Simulation summary

Q: What does scalar-relativistic r²SCAN give for the N–Mg pair (neutral atoms, isolated) (different orbitals for different spins, lowest state found)?
A: The difference between the numbers of majority- and minority-spin electrons at 0.07 Å is 1, the difference between the numbers of majority- and minority-spin electrons at 0.1 Å is 1, the difference between the numbers of majority- and minority-spin electrons at 0.125 Å is 1, the difference between the numbers of majority- and minority-spin electrons at 0.15 Å is 1, the difference between the numbers of majority- and minority-spin electrons at 0.2 Å is 1 and the difference between the numbers of majority- and minority-spin electrons at 0.25 Å is 1.

Task: estimate the r²SCAN ΔSCF result for an O atom (bonded to 2 Si at 1.62 to 1.71 Å with an angle of 96°; 2.5 Å from the defect's centre; 3.8 Å into the amorphous SiO2 from the electrode's outer plane) at interstitial H (2.0 Å into the amorphous SiO2 from the electrode's outer plane) in a stack of amorphous SiO2 layer between (001)-oriented TiN electrodes with an additional 1.7 oxygen atoms per square nanometre (remark: atoms' shifts narrowly missed their lab check; one small model of the interface; the oxide's binding energies are probably too high).
Answer: XPS binding energy of O 1s with respect to the Fermi level, calibrated to a single experimental line 531.47 eV

Task: estimate the B2GP-PLYP-D3(BJ)//ωB97X-D3(BJ) result for the gas-phase ion-pair formation e⁻ + Me-amd → CH3NCCH3⁻ + NMe⁺ (rearranged) + e⁻ (parent molecule: the neutral radical of the N,N'-dimethylacetamidinato ligand) (remark: not checked against measurements).
Answer: thermochemical onset at 0 K 10.36 eV

Task: estimate the r2SCAN meta-GGA result for the hcp Ru(0001) / Mo-terminated W5Si3-type Mo5Si3(110) junction (bottom-to-top order, 16:3 surface-cell match, maximum strain 1.3%, 9° twist between close-packed rows of successive crystals) (remark: an idealized interface; a lower structure may exist).
Answer: interlayer spacing between the lower Ru and the upper Mo5Si3 0.24 angstrom, minimum Ru–Si distance across the lower Ru/upper Mo5Si3 interface 2.31 angstrom and minimum Ru–Mo distance across the lower Ru/upper Mo5Si3 interface 2.58 angstrom

Task: estimate the r²SCAN+rVV10 result for polar orthorhombic (Pca21) HfO2 with Al on 6.25% of the cation sites and compensating vacancies on 1.56% of the O sites ((001) film at -3% biaxial strain, one quasi-random Hf30Al2O63 cell, single domain, axis 1 the long one and 3 along the polarization as counted from fluorite) (remark: not checked against measurements).
Answer: e33 -0.08 C m⁻², e31 -0.02 C m⁻², e32 -1.52 C m⁻², e15 0.18 C m⁻² and e24 1.06 C m⁻²

Task: estimate the r²SCAN+rVV10 result for perovskite (SrTiO3)_4 containing 1 substitutional Ba at Sr positions ((001) film clamped to the lattice of LaNiO3, space group Cmm2) (remark: not checked against measurements; for one orientation of the dopants).
Answer: total-energy difference (strained minus stress-free cell) 108.7 meV per formula unit, ½(σ_11 + σ_22) in the film plane (positive when tensile) -9.6 GPa and epitaxial strain (biaxial, positive if tensile) -3.02 %

Task: estimate the RPBE result for Cl at the Al position in OsAl (Pm-3m) (remark: not checked against measurements).
Answer: relative formation energy of Cl (most stable site = 0) under extreme Os-rich conditions, at which a native defect forms at no energy cost 0.05 eV, relative formation energy of Cl (most stable site = 0) under extreme Al-rich conditions, at which a native defect forms at no energy cost 2.01 eV and formation energy relative to the most stable Cl site, at the midpoint of the chemical potential range 1.03 eV

Q: What does r2SCAN meta-GGA give for interstitial H in amorphous In-Zn-O with an In/Zn atomic ratio of 1/5 (averaged over the O sites of 1 In + 2 Zn type) (remark: a learned potential made the glass; not checked against measurements)?
A: The energy relative to the average O site, charge +1 is -0.25 eV.

Q: What does ωB97X-D3(BJ) give for gaseous NCO⁺ (triplet, cation of: the neutral radical of the isocyanato ligand)?
A: The zero-point energy is 0.249 eV.

Task: estimate the r²SCAN+rVV10 result for a freestanding (112)-oriented tetragonal HfO2 (P42/nmc) thin film with a thickness of 8 cation layers (orientation given for a 3.6 × 3.6 × 5.2 Å bulk cell, 1 × 2 nitrogen atoms replacing 1 × 3 oxygen atoms per 36 Å² cell on each face) (remark: not checked against measurements; the film left that phase as it relaxed, and what it became depends on the search).
Answer: area-normalized excess energy ΔE/2A (average of both faces, relative to the crystal and free NH3 and H2O at 0 K) 3.804 J/m^2, E_rel w.r.t. bulk monoclinic P21/c, NH3(g) and H2O(g) at 0 K 1207.0 meV per cation, substitution energy relative to the bare film per 3 O replaced with 2 N, with NH3 as reactant and H2O as product (negative if favourable) 3.896 eV and unsigned vacuum potential jump ΔV_vac between opposite faces 0.03 eV

Q: What does r²SCAN+rVV10 give for Te substitutional at the Se site of freestanding single-layer 2H-MoSe2 (remark: not checked against measurements)?
A: The charge-neutral formation energy, solid Te and solid Se references is 0.75 eV.

Q: What does LAK + defect scattering theory give for Al vacancy in Al3Lu (Pm-3m) (remark: not checked against measurements)?
A: The Δρ_0/c in the dilute limit is 10.8 μΩ cm per at.%.

Q: What does DFT-LDA give for m-phase HfO2 (P21/c) with a titanium content of 9.38% of all cations (stress-free, Hf29Ti3O64 SQS supercell, one configuration)?
A: The mean static k value at fixed strain is 19.0, the lowest principal low-frequency permittivity at constant strain, electronic plus ionic is 15.1, the ε_2^S (static, ε_1^S ≤ ε_2^S ≤ ε_3^S, principal values) is 19.9 and the largest principal low-frequency dielectric constant, clamped (fixed strain) is 22.0.

Task: estimate the r²SCAN+rVV10 result for Si2H6 on Si(100)-(2×1) with each dimer atom capped by a single H (molecularly adsorbed at 0.85 per nm²).
Answer: slab deformation energy 0.01 eV, molecular deformation energy on adsorption 0.05 eV, interaction energy of adsorbate and substrate frozen in their adsorbed geometries -0.40 eV and ΔE_c,nl on adsorption (nonlocal dispersion term) -0.26 eV

Task: estimate the ωB97M-V//ωB97X-D3(BJ) result for gaseous InMeI2 (name: diiodo(methyl)indium).
Answer: I 5p character of the orbital vacated on vertical ionization 96 % and root-mean-square radius of the orbital emptied on vertical ionisation 2.1 angstrom

Task: estimate the LAK on r²SCAN geometries result for InP (space group F-43m) doped with Se to 1.2×10²¹ cm⁻³ (6.25% substitution of P) (periodic impurity array (q = 0), undoped r2SCAN+rVV10 latt. params., w/o SOC) (remark: not checked against measurements; the sampled k-points may miss some valleys).
Answer: height of the Fermi level above the conduction band bottom in the undoped crystal with the same free-electron density and a uniform neutralising background 0.907 eV